BGe<sub>2</sub>Nb (R3m, #160), at the lattice parameters of VBGe<sub>2</sub> by PBEsol => density of states within about 0.2 eV of the Fermi energy 0.314 states/eV per atom, ⟨v<sub>F</sub>⟩ 6.728 10⁵ m/s